RPBE on r²SCAN geometries run on NbN (P-6m2), vacancy-mediated Na diffusion, at a Nb lattice site with a paired Nb vacancy, rich limits bounded by the pure elements or by spontaneously forming vacancies, no competing compounds included (remark: the same calculation in r2SCAN missed its lab check; a structure wasn't relaxed in its final electronic state; diffusion in real samples may be far faster) finished: activation energy of diffusion with equilibrium vacancies, Nb-rich = 5.04 eV, activation energy of diffusion with equilibrium vacancies, N-rich = 3.13 eV
HSE06 ΔSCF on r²SCAN+rVV10 geometries run on bare (101) surface of anatase TiO₂, F atom (in F3Si; bonded to Si, and to Ti of the surface) of reacted SiF4 (split into F3Si (on O and Ti) and F (on Ti)), surface concentration Γ = 0.86 nm⁻² (remark: not checked against measurements; other products may be lower) finished: F 1s core-level shift (CLS) from the line of F bound to Si in gas-phase SiF₄ = -1.78 eV
r²SCAN run on amorphous In-Ga-Zn-O (In:Ga:Zn = 3:2:1), Zn atom (bonded to 5 O; 3.69 Å from the defect) at interstitial H (charge -1; as a hydroxyl; nearest metals In at 2.4 Å, Zn at 2.4 Å, In at 2.5 Å, Ga at 2.6 Å and In at 3.1 Å) (remark: not checked against measurements; a learned potential made the glass; metals trap two of the electrons, and in HSE06 such forms are almost never as stable as charge +1; without the cell's charged background, about 0.2 eV higher per unit of positive charge; with the core hole its sign may differ) finished: initial-state ΔBE(Zn 1s) vs. the Zn mean in the defect-free film = -0.12 eV, initial-state ΔBE(Zn 1s) vs. the same atom without the defect = 0.18 eV
r²SCAN+rVV10 run on bare GaAs(110), surface Ga atom (bonded to 3 As, and to C of the adsorbate; 0.5 Å below the adsorbate-free surface's top heavy atom) beside intact adsorbed CO, coverage 0.74 per nm² finished: shortest Ga-As bond distance = 2.42 angstrom, distance from Ga to its farthest bonded As neighbor = 2.45 angstrom, gallium–carbon bond distance to the adsorbate = 2.17 angstrom
r²SCAN ΔSCF run on amorphous In-Ga-Zn-O (In:Ga:Zn = 2:1:3), Zn atom (with a share of the trapped electrons; neighbours O at 1.92, 2.02 and 2.05 Å; nearest metal In at 2.55 Å; 6.4 Å from the defect) at an O vacancy holding one H (charge -1; as H on metal; the missing O was bonded to 3 In and 1 Zn; nearest metals In at 2.0 Å, Zn at 2.4 Å, In at 2.4 Å, In at 2.5 Å and Zn at 2.9 Å) (remark: not checked against measurements; a learned potential made the glass; metals trap two of the electrons, and in HSE06 such forms are almost never as stable as charge +1; includes a lasting rearrangement of the glass; without the cell's charged background, about 0.2 eV higher per unit of positive charge) finished: Zn 2p core-level binding energy shift relative to the Zn average in the defect-free film = 0.31 eV
PBEsol ΔSCF on r²SCAN+rVV10 geometries run on AlN(10-10), with one NH2 on each top Al and one H on each top N, C atom (bonded to 3 H and Al; C-Al 1.97 Å) of intact adsorbed AlMe3, coverage 1.08 per nm² (remark: not checked against measurements) finished: chemical shift of the carbon 1s binding energy relative to carbon bound to 3 H and Al in vapour-phase trimethylaluminium = -2.44 eV
r²SCAN molecular dynamics run on (101) surface of α-cristobalite (SiO₂) with 4.9 Cl nm⁻², recoil ejection of Si from the surface, Si sitting 3.37 Å below the top atom, 4-fold coordinated to substrate O, kicked straight out along the normal, lateral cell area 1.63 nm², 0 K (remark: not checked against measurements; it probably has to squeeze past another atom) finished: critical recoil energy for the Si to be ejected as SiCl₂ = 27.1 eV
HSE06 run on wurtzite GaN, point defect Ta_{Ga}, charge +1, spin 1/2, about Cs symmetry, nucleus: N with 3 Ga at 1.98 Å and 1 Ta at 2.05 Å, 2.05 Å from the atom with the most spin finished: a_iso(¹⁴N) = -3.96 MHz, ¹⁴N anisotropic hyperfine constant b (A∥ = a + 2b) = 1.74 MHz, ¹⁴N quadrupole coupling constant e²qQ/h = -0.91 MHz, asymmetry parameter of the electric-field-gradient (EFG) tensor = 0.72, spin-up minus spin-down electron count in the atom's Voronoi cell = 0.050 electrons, net s-electron spin within the atom's projector augmented-wave sphere = -0.001 electrons
r²SCAN run on Ni3Si (Pm-3m), Ru migration by the vacancy mechanism, on Ni's site, paired with a vacancy of Ni finished: QB(Ru, TS) from Bader charge analysis = -0.55 e, transition-state ruthenium magnetic moment = 0.08 μB, saddle-point relaxation volume = 4.0 Å3, minimum Ru-Si distance at the transition state = 2.44 angstrom, minimum Ru-Ni distance at the transition state = 2.49 angstrom
LAK on r²SCAN geometries run on amorphous In-Ga-Zn-O (In:Ga:Zn = 2:3:1), Ga atom (bonded to 4 O; 3.37 Å from the defect) at interstitial H (charge +1; as a hydroxyl; nearest metals Ga at 2.6 Å, Zn at 2.6 Å, In at 2.7 Å, In at 2.7 Å and In at 2.7 Å) (remark: such values missed their lab check; a learned potential made the glass; the structure isn't a minimum in HSE06; includes a lasting rearrangement of the glass) finished: C_Q(⁷¹Ga) = -8.1 MHz
PBEsol ΔSCF on r²SCAN+rVV10 geometries run on bare zinc-blende ZnS(110), Cl atom (bonded to Hf; one of 2 alike) of intact adsorbed HfCl4, surface concentration Γ = 0.82 nm⁻² (remark: not checked against measurements) finished: Cl 2p3/2 core-level shift (CLS) from the line of Cl bound to Hf in gas-phase HfCl₄ = -1.95 eV
ωB97M-V//ωB97X-D3(BJ) run on gas-phase reaction SiH₂(CH₃)₂ + H₂ → SiH₃CH₃ + CH₄ finished: heat of reaction ΔH at 298 K = -14.0 kJ mol⁻¹, Gibbs free energy of the products relative to the reactants at 100 °C and 1 bar = -19.4 kJ mol⁻¹, Gibbs free energy of the products relative to the reactants at 200 °C and 1 bar = -20.2 kJ mol⁻¹, Gibbs free energy of the products relative to the reactants at 300 °C and 1 bar = -20.7 kJ mol⁻¹, Gibbs free energy of the products relative to the reactants at 400 °C and 1 bar = -20.9 kJ mol⁻¹